Computed values

With r²SCAN+D3(BJ), we obtain for a (001) thin film of ordered Mg0.5Zn0.5O (about 12 Å thick ({110} on the underlying cubic axes)) an ionization energy of 5.99 eV.